| compound | space group | case | theory | remark | result |
|---|---|---|---|---|---|
| triclinic CuYTe₂O₈ | No. 2 | - | SOGGA | - | N(E) within ~0.4 eV of EF 0.236 states/eV per atom |
| monoclinic ordered NbSe₀.₇₅S₁.₂₅ | No. 8 | - | r2SCAN+rVV10 | - | N(E) within ~0.4 eV of EF 0.519 states/eV per atom; enthalpy of mixing ΔH_mix from the P3̄m1 end members NbSe₂ and NbS₂ -0.012 meV/atom |
| In7As2Bi5 | R3m | - | DFT-LDA | - | N(E) within ~0.4 eV of EF 0.141 states/eV per atom |
| Ruddlesden-Popper Fe₂Sr₃O₆ | No. 139 | applied [001]–[110] shear of +1.5% | WC | not the ground state | N(E) within ~0.4 eV of EF 0.372 states/eV per atom; spin polarisation in the vicinity of the Fermi level -70.05 %; highest spin magnetic moment among all atomic sites 3.538 μB |
| In3AlP2 | Ibam | - | DFT-LDA | - | N(E) within ~0.4 eV of EF 0.281 states/eV per atom |
| monoclinic LaCl | No. 12 | - | HSE12s | - | N(E) within ~0.4 eV of EF 1.002 states/eV per atom |
| tetragonal VTa | No. 129 | SL with (m, n) = (4, 4) | vdW-DF3-opt2 | - | N(E) within ~0.4 eV of EF 1.410 states/eV per atom |
| tetragonal Mg₂CaEuSr₂ | No. 139 | - | HSE06 hybrid DFT | not the ground state | N(E) within ~0.4 eV of EF 0.806 states/eV per atom; spin polarisation in the vicinity of the Fermi level -4.87 %; highest spin magnetic moment among all atomic sites 7.123 μB |
| orthorhombic Pt₂IrCr₃Zr₆ | No. 65 | - | HSE06 hybrid DFT | - | N(E) within ~0.4 eV of EF 0.564 states/eV per atom; spin polarisation in the vicinity of the Fermi level -17.91 %; highest spin magnetic moment among all atomic sites 3.440 μB |
| hexagonal Al₃IrTa₂ | No. 194 | - | r2SCAN meta-GGA | - | N(E) within ~0.4 eV of EF 0.486 states/eV per atom |
| InSb-IV | No. 63 | -1.2% strain applied along the [100] axis | r2SCAN meta-GGA | doubtful: it relaxed to a cell whose proportions differ from the given one's by over 8% | N(E) within ~0.4 eV of EF 0.371 states/eV per atom; strain-induced change in total energy 1.141 meV/atom; uniaxial stress (tension positive) -1.209 GPa |
| trigonal Ti₄Hf₂CN₅ | No. 156 | - | MS1 | - | N(E) within ~0.4 eV of EF 0.345 states/eV per atom |
| monoclinic ordered Sr₀.₅Ca₀.₅YAu₂Zn₂ | No. 12 | under biaxial strain of +2.4% in the (001) plane, other dimensions fixed | vdW-DF-cx | doubtful: the average over energy may be far from the value at the Fermi level itself, and can even change the other way | N(E) within ~0.4 eV of EF 0.625 states/eV per atom |
| trigonal TiSi₄TaC₆ | No. 156 | under biaxial strain of +2.4% in the (101̄0) plane, other dimensions fixed | r2SCAN+SOC | doubtful: the average over energy may be far from the value at the Fermi level itself, and can even change the other way | N(E) within ~0.4 eV of EF 0.174 states/eV per atom |
| Sr2Co6Al3Ga | P-6m2 | - | r2SCAN meta-GGA | - | N(E) within ~0.4 eV of EF 0.530 states/eV per atom; spin polarisation in the vicinity of the Fermi level -38.87 %; highest zone-center phonon frequency of the computed cell 373.4 cm^-1; highest spin magnetic moment among all atomic sites 1.474 μB; enthalpy of mixing ΔH_mix from the P6/mmm end members SrCo₃Ga₂ and SrCo₃Al₂ 1.517 meV/atom |
| hexagonal InGd₂ | No. 194 | - | PBEsol+U+SOC | - | N(E) within ~0.4 eV of EF 0.964 states/eV per atom; highest spin magnetic moment among all atomic sites 7.100 μB; largest single-atom μ_orb (magnitude) 0.015 μB |
| orthorhombic ordered Ta₁.₅Nb₀.₅W₃Co | No. 71 | - | DFT (PBEsol) | - | N(E) within ~0.4 eV of EF 0.847 states/eV per atom; spin polarisation in the vicinity of the Fermi level 0.69 %; highest spin magnetic moment among all atomic sites 0.396 μB |
| monoclinic ordered CaHf₀.₅Zr₀.₅P₂ | No. 10 | - | LAK | - | N(E) within ~0.4 eV of EF 0.096 states/eV per atom |
| monoclinic AuAg₂Pd₆Mg₃ | No. 12 | under biaxial strain of -0.8% in the (001) plane | r2SCAN+rVV10 | - | N(E) within ~0.4 eV of EF 0.341 states/eV per atom |
| monoclinic In₆Sb₃Te₂Se | No. 12 | in the unit cell of Y₆Sb₃Te₂Se | LDA (VWN) | - | N(E) within ~0.4 eV of EF 0.412 states/eV per atom |
| Sc3Zr2TiCo6 | Cmmm | - | DFT (PBEsol) | - | N(E) within ~0.4 eV of EF 0.775 states/eV per atom; spin polarisation in the vicinity of the Fermi level 6.33 %; highest spin magnetic moment among all atomic sites 0.627 μB |
| ZrSn3Te8 | R-3m | - | HSE06+D3(BJ) | - | N(E) within ~0.4 eV of EF 0.393 states/eV per atom; arithmetic mean of the Voigt and Reuss shear moduli 14.50 GPa; Hill-averaged Young's modulus 39.04 GPa; elastic constant C11 69.53 GPa; elastic constant C12 35.62 GPa; elastic constant C13 27.24 GPa |
| orthorhombic AlMg₃ | No. 69 | - | r2SCAN meta-GGA | - | N(E) within ~0.4 eV of EF 0.392 states/eV per atom; highest zone-center phonon frequency of the computed cell 291.7 cm^-1 |
| tetragonal Zn₃PdIr₂ | No. 123 | - | r2SCAN meta-GGA | - | N(E) within ~0.4 eV of EF 0.501 states/eV per atom; highest zone-center phonon frequency of the computed cell 239.4 cm^-1 |
| monoclinic AgAuPtPd₂La | No. 8 | - | r2SCAN+SOC | - | N(E) within ~0.4 eV of EF 0.502 states/eV per atom; enthalpy of mixing ΔH_mix from the Imm2 end members LaPd₂Pt₂Ag and LaPd₂Au₂Ag 2.171 meV/atom |
| tetragonal Sc₂PN | No. 123 | - | AM05 | - | N(E) within ~0.4 eV of EF 0.099 states/eV per atom |
| tetragonal PtMn₃N | No. 115 | - | MS-B86bl | - | N(E) within ~0.4 eV of EF 0.453 states/eV per atom; highest spin magnetic moment among all atomic sites 3.504 μB |
| orthorhombic AlCuTa | No. 74 | - | HSE06 hybrid DFT | - | N(E) within ~0.4 eV of EF 0.403 states/eV per atom |
| Ba3SrGa4Si4 | P-6m2 | -2.25% uniaxial strain along [0001] | DFT (PBEsol) | - | N(E) within ~0.4 eV of EF 0.463 states/eV per atom; strain-induced change in total energy 3.058 meV/atom; uniaxial stress (tension positive) -1.734 GPa |
| orthorhombic NiGe₂ | No. 58 | - | r2SCAN meta-GGA | - | N(E) within ~0.4 eV of EF 0.365 states/eV per atom; highest zone-center phonon frequency of the computed cell 271.9 cm^-1 |
| orthorhombic ordered Ta₃Te₀.₅S₁.₅ | No. 38 | - | r2SCAN meta-GGA | - | N(E) within ~0.4 eV of EF 0.530 states/eV per atom |
| monoclinic SnInCu₁₀ | No. 12 | under biaxial strain of -1.6% in the (010) plane | r2SCAN meta-GGA | - | N(E) within ~0.4 eV of EF 0.266 states/eV per atom; strain-induced change in total energy 3.977 meV/atom; mean in-plane normal stress in the tension-positive convention -2.750 GPa |